{"formula": "Bi2O2(CN2)", "sg": "Cmce, orthorhombic", "xc": "r2SCAN+rVV10", "volume [Å³ per atom]": 14}
{"formula": "2H-LiTaSe2", "xc": "DFT-r2SCAN", "volume [Å³ per atom]": 18}